Simulation summary

1. MgCd2Se3 in Cmc21, (100) surface: the study of adsorption in HSE06 (starting from r2SCAN+rVV10's structures) DFT-HSE06 adsorption energy of atomic sulfur 1.03 eV
2. BiIn24Al7N32 in P1: DD-r2SCANH with spin-orbit coupling calculated band gap Eg 1.25 eV
3. Ta2B in I4/m: r²SCAN D_calc 15.20 g/cm3, E_coh 7.96 eV atom⁻¹, density of states at the Fermi energy 0.449 per eV per atom [experimental value: Ta2B (tetragonal, I4/mcm): density 15.2 g/cm³]
4. CaNb2O4 in Pmma: HSE06 calculated direct gap Eg^dir 1.96 eV
5. Hf2CSb in P63/mmc: r²SCAN D_calc 11.75 g/cm3, energy relative to competing phases 25 meV atom⁻¹, E_coh 6.55 eV atom⁻¹, density of states at the Fermi energy 0.43 per eV per atom
6. Mg16HfSn15P32 in I-4: r2SCANh average volume per atom 24.9 Å^3/atom
7. CuCdVO4(0 0 1) in Cmcm, on: cation: r²SCAN ΔE_ads(H2O) at a metal/metalloid cation site -1.47 eV, ΔE_ads(NH3) at a metal/metalloid cation site -1.71 eV, cation-site adsorption energy of H2O relative to that of NH3 0.24 eV
8. La4Ge3Sb in Cmmm, (111) surface: r²SCAN specific surface energy 0.54 J/m²
9. Mg3ZnSe4 in I-42m: r²SCAN shear modulus G 20 GPa, elastic modulus 53 GPa
10. In3AlO6 in Ia-3: r2SCAN+rVV10 magnetic moment 0.00 μ_B/atom
11. CuSbS2 in Pnma, neutral sulfur monovacancy, S-rich growth conditions: r²SCAN formation enthalpy 1.69 eV
12. Ni4TiGeO8(1 0 0) in F-43m: the study of adsorption in HSE06 (starting from r2SCAN's structures) (remark: on one of two sides that nearly tie) OH adsorption energy (HSE06) 0.59 eV
13. InAlO2 in R-3m: HSE06 D_calc 6.19 g/cm3, energy relative to competing phases 89 meV atom⁻¹
14. Sr3Ta4O12F2 in R-3m: the study of doping limits (r2SCAN, against HSE06's band edges) n-type doping limit below the conduction band minimum 0.30 eV, lowest Fermi level attainable by p-type doping, referenced to the VBM 2.36 eV
15. ScSb3Te6 in P21/m: r2SCAN+rVV10 magnetic moment 0.00 μ_B/atom
16. Bi25GaO39(1 0 0) in P1: r²SCAN specific surface energy 0.53 J/m²
17. ErHg2Pb in P4/mmm: r2SCAN+rVV10 elongation of the equilibrium crystal habit 1, Wulff shape flatness 1.038, Wulff area fraction of the main facet family 38 %, weighted surface energy γ̄ (Wulff shape) 0.91 J/m², formation energy of a 5 nm nanoparticle -0.241 eV atom⁻¹, sphericity of the Wulff shape 0.96
18. NaCu2Al3 in P6/mmm: r²SCAN calculated band gap Eg 0.00 eV
19. RbKO in R-3m: vdW-DF3-opt2 average volume per atom 23.3 Å^3/atom
20. MnGa7Rh8F48 in P-1: r2SCAN0 (remark: the magnetic order is undecided) maximum magnetic moment on an individual atom 3.30 Bohr magnetons, saturation magnetisation μ_0M_s 0.06 T
21. Sr3TiVO7 in I4mm, ion: Li, by: interstitial, directions: 1: r2SCAN+U (on a learned potential's structures, which DFT didn't relax again where its forces were small, with any size correction from that potential's own relaxations) diffusion barrier of interstitial lithium along the most favourable path 1.02 eV
22. LaPdCd in P-62m, neutral palladium monovacancy: r²SCAN change in net spin moment caused by a single vacancy 0.00 Bohr magnetons
23. Sc5ZrN6(1 3 1) in C2/m: r²SCAN E_vac − EF 2.42 eV
24. MgSnAsP in I212121, interstitial lithium atom: the study of a defect (r2SCAN+rVV10, against HSE06's band edges) formation energy of the defect with the Fermi level at mid-gap, under growth conditions that favour it 0.38 eV, formation energy of the interstitial with the Fermi level at midgap, referenced to the pure element -0.89 eV